DFT results

Compound & Symmetry & Method & ρ [g/cm3] & Energy above the convex hull of competing phases [meV atom⁻¹] & Cohesive energy (E$_{coh}$) [eV atom⁻¹] & D(E$_F$) [per eV per atom] \\
\hline
Ti3Se & I-4 & DFT-r2SCAN & 5.69 & -1 & 4.85 & 0.77 \\